## tetradymite-type Sb2Te2Se, native Se interstitial (Se_i), in the growth that favours it most
r²SCAN+rVV10 with HSE06 band edges results
remark: further charges may be stable
formation energy for E_F in the middle of the band gap: 1.64 eV